Calculated properties

| Crystal | Method | Remark | Result |
|---|---|---|---|
| niobium dihydride in contact with 6H-SiC(0001) | r2SCAN with HSE06 band edges | this method failed its lab check | n-type Schottky barrier 0.47 eV; p-type Schottky barrier 2.44 eV |
| AuTa–silica interface | DFT-r2SCAN | a learned potential made the glass | Φ_m,eff 4.306 eV; work function of the metal surface exposed by separating the interface 4.415 eV; ideal work of separation with unrelaxed surfaces 0.355 J m⁻² |